Calculated properties

r2SCAN+rVV10 run on SbGaSe2Te [C2/m], sheet, 2 layers finished: electron affinity = 4.76 eV
DFT-r2SCAN run on Hf₅CN₄(1 1 0) surface [I4/m], 10.2 Å slab finished: DOS within ~0.2 eV of EF = 0.308 states/eV per atom